DFT results

InSn [P4/mmm], -1% uniaxial strain along [100]; HSE; D(E) averaged from about 0.2 eV below to about 0.2 eV above EF 0.437 states/eV per atom; Fermi velocity averaged over the Fermi surface 12.22 10⁵ m/s
V3Mo3Ge2Si [No. 189]; HSE; D(E) averaged from about 0.2 eV below to about 0.2 eV above EF 0.256 states/eV per atom
MoTaAlC [No. 186]; LDA; D(E) averaged from about 0.2 eV below to about 0.2 eV above EF 0.404 states/eV per atom
Hf2Ti2O [No. 123], uniaxial strain ∥ [110]: +2%, transverse dimensions constant; HSE; D(E) averaged from about 0.2 eV below to about 0.2 eV above EF 0.498 states/eV per atom; strain energy per atom 5.376 meV/atom; stress along the uniaxial loading direction (positive for tension) 5.428 GPa
Au2Ga [No. 194]; AM05; D(E) averaged from about 0.2 eV below to about 0.2 eV above EF 0.303 states/eV per atom
BaRhNiGa2 [No. 119]; rVV10; D(E) averaged from about 0.2 eV below to about 0.2 eV above EF 0.421 states/eV per atom
Mo2RuAl [No. 99], at the lattice parameters of Mo2RuCu; TM; D(E) averaged from about 0.2 eV below to about 0.2 eV above EF 0.758 states/eV per atom; Fermi velocity averaged over the Fermi surface 3.312 10⁵ m/s
V4WRu [No. 65]; r2SCAN+D3(BJ); D(E) averaged from about 0.2 eV below to about 0.2 eV above EF 0.472 states/eV per atom
AgZnGaAl2 [No. 107], at the lattice parameters of MgZnGaAl2; LDA; D(E) averaged from about 0.2 eV below to about 0.2 eV above EF 0.305 states/eV per atom
Ti2CSi MAX phase, biaxial ε∥ = +1.5%, (0001) plane; LDA (remark: doubtful); D(E) averaged from about 0.2 eV below to about 0.2 eV above EF 0.400 states/eV per atom
Ba2TaSnO6 [Fm-3m]; HSE; D(E) averaged from about 0.2 eV below to about 0.2 eV above EF 0.184 states/eV per atom; GH 69.22 GPa; VRH Young's modulus 178.8 GPa; single-crystal elastic constant C11 250.1 GPa; single-crystal elastic constant C12 89.48 GPa; single-crystal elastic constant C44 62.67 GPa
AlBAsSb [No. 25], uniaxial strain ∥ [001]: +4.5%, transverse dimensions constant; GGA-PBEsol; D(E) averaged from about 0.2 eV below to about 0.2 eV above EF 0.136 states/eV per atom; strain energy per atom 19.09 meV/atom; stress along the uniaxial loading direction (positive for tension) 6.333 GPa